Simulation summary

| Crystal | Symmetry | Theory | Remark | Mixing enthalpy with respect to Immm Fe2Ni3 and Immm Fe2Co3 [meV per atom] |
|---|---|---|---|---|
| Fe2CoNi2 | Imm2 | EAM (force field) | doubtful: the cell and its end members may not have kept one structure | 9.247 |